First-principles data

- Ba2ZnO3 in No. 71: hybrid DFT (HSE06) computed energy band gap 2.14 eV